PET-OMAD-S (machine-learned potential) run on Ge₂SiN₄ (R3m, No. 160), +1.5% (11-20) biaxial strain finished: ΔE vs. the undeformed cell = 7.628 meV per atom, mean biaxial stress (tension positive) = 8.621 GPa
PET-MAD-S 1.6 (machine-learned potential) run on CoNi₃Si₈ (R-3m, No. 166), -0.5% (0001) biaxial strain finished: ΔE vs. the undeformed cell = 0.701 meV per atom, mean biaxial stress (tension positive) = -1.748 GPa
PBEsol run on PtPdCo₂Si₄ (Pm, No. 6), under uniaxial strain of -3% in the [010] direction (remark: doubtful: it includes the strain energy of another functional's geometry) finished: ΔE vs. the undeformed cell = 1.784 meV per atom
MACE-MPA-0 (machine-learned potential) run on TaNbN (Cm, No. 8), (001)-plane biaxial strain: +1.6%, cell clamped out of plane finished: ΔE vs. the undeformed cell = 12.80 meV per atom, mean biaxial stress (tension positive) = 9.021 GPa
PBEsol run on NaLiAsPN4 (I-4), -0.75% uniaxial strain along [001] finished: ΔE vs. the undeformed cell = 0.175 meV per atom, σ (uniaxial, tension positive) = -0.577 GPa
r²SCAN+D3(BJ) run on LiBGeO₄ (I-4, No. 82), +1.2% (001) biaxial strain finished: ΔE vs. the undeformed cell = 1.223 meV per atom, mean biaxial stress (tension positive) = 1.658 GPa
EAM (force field) run on FePtPdNi (Pmmm, No. 47), (010)-plane biaxial strain: -3.6%, cell clamped out of plane finished: ΔE vs. the undeformed cell = 47.12 meV per atom, mean biaxial stress (tension positive) = -17.77 GPa
PET-OMat-S (machine-learned potential) run on HfTi₃AlN₃ (P-3m1, No. 164), under uniaxial strain of +3.6% in the [0001] direction finished: ΔE vs. the undeformed cell = 12.14 meV per atom, σ (uniaxial, tension positive) = 9.020 GPa